Calculated properties

[DFT-r2SCAN] monoclinic Ba2UO10P2 (C2/m, no. 12): net spin moment = 0.0 μB/atom
[DFT-r2SCAN] tetragonal In5CoY (P4/mmm, no. 123): shear elastic modulus = 40.4 GPa, elastic modulus (E) = 103 GPa
[DFT-PBE] orthorhombic Fe2Ti4Ge3 (Amm2, no. 38): energy by which the lowest altermagnetic ordering is favored over its best non-AM competitor = -6.9 meV per magnetic atom, average AM spin splitting = 0.050 eV, largest altermagnetic band splitting = 0.36 eV, current spin polarization P (maximized over direction) = 17 %
[DFT-HSE06] Cs2HgCl2 (P4/nmm): calculated smallest direct gap = 2.34 eV
[r2SCAN+rVV10] orthorhombic Sr(OH)F·H2O (Pmc2_1, no. 26): formation enthalpy = -2.1 eV per atom
[r2SCANh] rhombohedral CuSr2O2Br (R-3m, no. 166): formation enthalpy = -2.3 eV per atom
[DFT-r2SCAN] monoclinic Mg2KN2 (C2/m, no. 12): net spin moment = 0.2 μB/atom
[DFT-r2SCAN] rhombohedral Be2CoTi (R-3m, no. 166): density ρ = 4.83 g/cm³, energy relative to competing phases = 60 meV atom⁻¹, cohesion energy = 4.50 eV per atom, DOS(EF) = 0.44 per eV per atom
[r2SCAN+U] triclinic Ti3Tl4F13 (P1, no. 1): formation enthalpy = -3.0 eV per atom
[DFT-r2SCAN] orthorhombic RhLiB (Fddd, no. 70): volume = 12 A^3/atom
[DFT-r2SCAN] UZrTa2N4 (P-3m1): maximum local moment m_max = 1.62 Bohr magnetons, net magnetization = 0.25 T, absolute value of the spin polarization at EF = 16 %, energy change from FM to the most stable non-FM ordering = 7 meV per magnetic atom
[DFT-PBE] hexagonal AlCs6Sb3 (P6_3/m, no. 176): net spin moment = 0.0 μB/atom